formula, space group, case, functional, remark, result
crystalline HgBr₂, -, "molecular crystal, space group Cmc21, 2 formula units per primitive cell", r2SCAN-D4//rev-vdW-DF2, the same calculation in rev-vdW-DF2 missed its lab check on differences between like compounds; melting and decomposition are ignored, log10 of the vapor pressure in Pa (25 °C) -0.7; log10 of the vapor pressure in Pa (75 °C) 1.2; log10 of the vapor pressure in Pa (125 °C) 2.7; log10 of the vapor pressure in Pa (175 °C) 3.8; sublimation temperature at a vapor pressure of 1 Torr 378 K
uncovered (110) face of molybdenum, -, "Cl atom (bonded to Mo) of intact adsorbed MoCl5, coverage 0.89 per nm²", RPBE ΔSCF on r2SCAN+rVV10 geometries, "its lab check passed, but had no case like this; may be in another magnetic state; at best metastable, as a reacted form is lower; a charge-transfer final state, so the main line may lie higher", "core-level Cl 2p3/2 binding energy (from the Fermi level, calibrated to one measured line) 197.09 eV"
[Ga(C₂H₇NO)(H₂O)₄]³⁺ + C₂H₇NO ⇌ [Ga(C₂H₇NO)(C₂H₈NO)(OH)(H₂O)₂]³⁺ + H₂O in water, -, "ligand, in any protonation state: ethanolamine", r2SCAN-D4/SMD//B3LYP-D4 with 12 explicit outer waters, the same calculation in ωB97M-V/SMD missed its lab check; the method's mean absolute error on like measurements is 1.9 log units, log10 of the binding constant at 25 °C 2.6
CH₃C on Ni/Si-terminated NiSi(111), -, -, RPBE//rev-vdW-DF2, the same calculation in rev-vdW-DF2 missed its lab check, formation energy (against CH4(g) and H2(g)) 2.20 eV
amorphous In-Zn oxide (In:Zn = 1:5), -, "O atom (bonded to 3 In and 2 Zn at 2.04 to 2.40 Å), defect-free, quenched sample 2", HSE06 on r2SCAN geometries, such values missed their lab check; a learned potential made the glass, quadrupole coupling C_Q of ¹⁷O 2.49 MHz
gas-phase dissociative electron attachment e⁻ + BCl(OEt) → BCl⁻ + OEt, -, -, B2GP-PLYP-D3(BJ)//ωB97X-D3(BJ), not checked against measurements; a structure keeps a stray imaginary mode, thermochemical threshold energy at 0 K 4.32 eV
"wz-GaN:Ca,Hf with 8.33% Ca and 8.33% Hf as percentages of all cation sites", -, "(0001) film at 0% biaxial strain, one quasi-random Ga40Ca4Hf4N48 cell", DFT (PBEsol), not checked against measurements, static permittivity perpendicular to c (at fixed strain) 10.93; static permittivity along c (at fixed strain) 13.05
water-induced Ge–Si bond scission in aqueous GeH₂(SiH₃)-SiH₃ (a molecular model of SiGe), -, "3 further explicit waters, in pure water, direct path with no adduct", ωB97M-V/C-PCM//B3LYP-D4, this method missed its lab check; ωB97M-V's barriers for Ge and SiGe are far above those from measured etch rates, "Gibbs energy barrier at 25 °C (largest rise from the reactants or any minimum reached first) 205.0 kJ/mol; log10 of the Eyring rate per bond in s⁻¹ (25 °C, in pure water) -23.1"
"amorphous mixed oxide of indium, gallium and zinc in the atomic proportions 2:1:1", -, "36 In atoms, defect-free, quenched sample 4", r2SCAN meta-GGA, not checked against measurements; a learned potential made the glass, "mean initial-state In 1s binding-energy shift (of the 16 bonded to 5 O, relative to the mean of all) 0.09 eV; mean initial-state In 1s binding-energy shift (of the 20 bonded to 6 O, relative to the mean of all) -0.07 eV"
amorphous InGaZnO4, -, "In atom (with a share of the trapped electrons; neighbours O at 2.12, 2.13, 2.21 and 2.27 Å; nearest metal In at 2.83 Å; 1.78 Å from the defect) at an O vacancy holding one H (charge -1; as H on metal; the missing O was bonded to 3 In and 1 Ga; nearest metals In at 1.6 Å, In at 1.8 Å, In at 2.2 Å, Zn at 3.5 Å and Ga at 3.6 Å)", r2SCAN meta-GGA, "not checked against measurements; a learned potential made the glass; metals trap two of the electrons, and in HSE06 such forms are almost never as stable as charge +1; without the cell's charged background, about 0.2 eV higher per unit of positive charge; with the core hole its sign may differ", initial-state In 1s binding-energy shift (relative to its element's mean in the defect-free film) 0.43 eV; initial-state In 1s binding-energy shift (relative to the same atom without the defect) 0.34 eV
fluorinated monoclinic HfO₂(-111) surface at a F coverage of 18.3 nm⁻², -, "etch step *HfF5 + *O + HF(g) + H2O(g) → *HfF5-F + *O-H + H2O(g) (HF splitting its H-F bond over HfF5 and O, with H2O as the proton's relay), 1.31 nm² cell", ωB97M-V//r2SCAN+rVV10, "not checked against measurements; the surface is metastable, as it has a lower form", co-adsorption energy of both molecules before reaction (negative if bound) -1.77 eV
amorphous fluorinated silicon oxide (SiOF) with 7 at.% fluorine (simulation cell Si₃₆F₈O₆₈), -, "one Ne atom, at one cell's lowest site, centred 2.93 Å from the nearest atom of the undisturbed glass, closest contact Ne to O 2.94 Å", PBE0-D3(BJ) on r2SCAN+rVV10 geometries, not checked against measurements; the glass is a bond-switching model, "solution energy (from the free gas, negative if bound) -0.07 eV"
interstitial H in amorphous In-Zn-O with an In/Zn atomic ratio of 1/1, -, 162-atom sample no. 2, HSE06 (relaxed in HSE06), "a learned potential made the glass; the activation energy is too high, to judge by measurements", long-range migration barrier from the deepest site (charge +1) 1.23 eV
H-covered In₀.₅Ga₀.₅P(001)-2×2, -, "reaction AsH3(g) + H* → AsH2* + H2(g) (exchange with a surface group; the molecule's H atom bonds to the surface group's H atom, and the rest of the molecule stays on the surface) at a surface P atom, one H on each dimer, 1.28 nm² cell", HSE06-D3(BJ)//r2SCAN+rVV10, not checked against measurements; one random arrangement of the alloy, "adsorption energy before reaction (negative if bound) -0.47 eV; reaction energy (from the separated reactants to the separated products) 0.34 eV; reaction energy (from the separated reactants to the adsorbed products, before desorption) 0.27 eV; desorption energy of the gaseous product 0.07 eV"
oxygen vacancy in amorphous Ga–Zn–O (Ga:Zn = 5:1), -, 174-atom sample no. 3, DD-PBE0 + transition-state theory with r2SCAN prefactors, a learned potential made the glass; not checked against measurements; corrected for the glass's own relaxation, "log10 of the defect's diffusivity in cm²/s (at 100 °C, Fermi level at the conduction band minimum, with trapping at charge 0) -43.3; log10 of the defect's diffusivity in cm²/s (at 200 °C, Fermi level at the conduction band minimum, with trapping at charge 0) -34.1; log10 of the defect's diffusivity in cm²/s (at 300 °C, Fermi level at the conduction band minimum, with trapping at charge 0) -28.1; log10 of the defect's diffusivity in cm²/s (at 400 °C, Fermi level at the conduction band minimum, with trapping at charge 0) -23.8"
surface step RuHOF₃* + H* → RuOF₃* + H₂* on the (0001) face of ruthenium, -, -, r2SCAN+rVV10//rev-vdW-DF2, the same calculation in rev-vdW-DF2 missed its lab check; further bonds break past the saddle, activation barrier from the separately adsorbed reactants 0.92 eV
"isolated Ga atom on unsupported graphene with a tetravacancy centred on one C site, its three neighbours also missing", -, -, RPBE on r2SCAN+rVV10 geometries, the same calculation in r2SCAN+rVV10 missed its lab check, "binding energy (at its deepest site, against the free atom, positive if bound) 1.99 eV; energy relative to the free atom (at the transition state for passing through) 0.79 eV; energy relative to an adatom on the pristine sheet (at its deepest site) -1.51 eV; energy relative to an adatom on the pristine sheet (at the transition state for passing through) 1.27 eV"
epitaxial W strained to the in-plane lattice of Mo(110), -, -, r2SCAN+rVV10, this method missed its lab check on wetting, "energy per atom to add monolayer 1 from the unstrained bulk metal (negative if it wets) 0.19 eV; energy per atom to add monolayer 2 from the unstrained bulk metal 0.03 eV; energy per atom to add monolayer 3 from the unstrained bulk metal 0.02 eV; change in surface energy from the first monolayer, against the bulk metal 0.44 J/m²; binding energy per atom of the first monolayer against free atoms (positive if bound) 8.16 eV; energy per atom to bury the first monolayer under the substrate's top layer -0.18 eV"
clean TiN(100), -, "reaction WF6 → WF5* + F* at a full inhibitor layer of butanethiol (bound by BuSH → C4H9S* + ½ H2; 5.6 per nm²), 1.78 nm² cell", optB88-vdW//r2SCAN+rVV10, "not checked against measurements; an unconfirmed saddle; its electronic state is in doubt; other bonds change too; the inhibitors move aside, over an unknown barrier; the reference layer relaxed to a lower form", activation barrier (from the adsorbed state) 1.97 eV
cubic Al, Fm-3m, "brittle cleavage along a (111) sheet of Ta solutes occupying Al lattice sites, 3.63 Ta per nm² or 1 per 4 primitive cells of the plane, neutral cell, cut between atomic planes 2.30 Å apart", RPBE on rescaled r2SCAN geometries, not checked against measurements, relaxed work of separation (both faces together) 1.764 J/m²
corundum-type Ga₂O₃, -, point defect Cu_Ga, r2SCAN with HSE06 band edges, less sure for a partly filled d or f shell; the host's gap may be too narrow; this method missed its lab check, transition level above valence band (+1/0) 0.95 eV; transition level below conduction band (+1/0) 3.68 eV; transition level above valence band (0/-1) 2.77 eV; transition level below conduction band (0/-1) 1.87 eV
an isolated pair of neutral Ag and I atoms, -, "lowest electronic state found, relative to the separate atoms", scalar-relativistic LDA, not checked against measurements, interaction energy (1.4 Å apart) 43.75 eV; interaction energy (1.5 Å apart) 27.19 eV; interaction energy (1.6 Å apart) 16.39 eV; interaction energy (1.8 Å apart) 4.582 eV; interaction energy (2 Å apart) -0.513 eV; interaction energy (2.2 Å apart) -2.557 eV
tetragonal WSi₂, I4/mmm, "freestanding 1.36-nm-thick (110)-oriented thin film, 6 atomic layers, 300 K, current along [1-1-1], by projection on atomic spheres", r2SCAN meta-GGA, -, "share of the ballistic conductance (layer 1 from the top, W/Si) 29.7 %; share of the ballistic conductance (layer 2 from the top, W/Si) 10.0 %; share of the ballistic conductance (layer 3 from the top, W/Si) 10.2 %"
"amorphous mixed oxide of indium, gallium and zinc in the atomic proportions 2:3:1", -, "O atom (bonded to 2 In and 1 Ga; 3.43 Å from the defect) at interstitial H (charge +1; as a hydroxyl; nearest metals Ga at 2.6 Å, In at 2.6 Å, Ga at 2.7 Å, In at 2.8 Å and In at 3.0 Å)", LAK on r2SCAN geometries, such values missed their lab check; a learned potential made the glass, quadrupole coupling C_Q of ¹⁷O 4.75 MHz